monoclinic Ag$_2$AlTe$_3$ (space group Cc) by r2SCAN+SOC → density of states N(E) averaged over approximately E$_F$ ± 0.4 eV 0.465 states/eV per atom
cubic titanium carbide by HSE → density of states N(E) averaged over approximately E$_F$ ± 0.4 eV 0.087 states/eV per atom
trigonal Ga$_4$Al$_2$N$_5$As (space group P3m1) by MN15-L → density of states N(E) averaged over approximately E$_F$ ± 0.4 eV 0.089 states/eV per atom
cubic gold (space group Im$\bar{3}$m), sodium on a lattice site (NaAu), site fraction 1/32 by r²SCAN → density of states N(E) averaged over approximately E$_F$ ± 0.4 eV 0.265 states/eV per atom
Ta₂WCN₂ (space group P1, no. 1) by GGA-PBEsol → density of states N(E) averaged over approximately E$_F$ ± 0.4 eV 0.155 states/eV per atom
A15 Cr3Pt (space group Pm-3n), Re substituting for Pt, 12.5% Re by MS0 → density of states N(E) averaged over approximately E$_F$ ± 0.4 eV 1.220 states/eV per atom
orthorhombic Ba$_2$Zn$_4$AlSn$_3$ (space group C222) by r²SCAN → density of states N(E) averaged over approximately E$_F$ ± 0.4 eV 0.272 states/eV per atom
PtNiCu2 (space group I-4m2) by GGA-PBEsol (remark: doubtful: the average over energy may be far from the value at the Fermi level itself, and can even change the other way) → density of states N(E) averaged over approximately E$_F$ ± 0.4 eV 1.186 states/eV per atom